First-principles data

Calculations on a C atom (in C11H24HfN3, which has no bond to the surface; bonded to 3 H and N; 3.9 Å above the adsorbate-free surface's top heavy atom) of reacted HfCp(NMe2)3 (turned into C11H24HfN3 (with H from the slab, with no bond to the surface)) on Ru(0001) with one fcc-bound H atom per top-layer Ru atom (areal coverage of 0.99 per square nanometer) with r2SCAN ΔSCF on r2SCAN+rVV10 geometries (remark: not checked against measurements; other products may be lower; the hole is probably overscreened in this small cell; a charge-transfer final state, so the main line may lie higher) yield a core-level C 1s binding-energy shift (relative to C bonded to 3 H and N in gaseous HfCp(NMe2)3, after adding the adsorbate-free surface's work function) of 0.70 eV and a final-state (screening) part of the C 1s shift (relative to C bonded to 3 H and N in gaseous HfCp(NMe2)3, after adding the adsorbate-free surface's work function) of -1.27 eV.

Calculations on the reaction Ni(CH2CHCH2)2(g) → Ni(s) + CH3CHCH2(g) + CH2CCH2(g) with r2SCAN+rVV10//rev-vdW-DF2 (remark: this method missed its lab check, putting depositions too far uphill) yield an electronic reaction energy of 0.30 eV, a reaction free energy with each gas at 1 bar (200 °C) of -0.61 eV, a reaction free energy with each gas at 1 bar (300 °C) of -0.79 eV and a reaction free energy with each gas at 1 bar (400 °C) of -0.96 eV.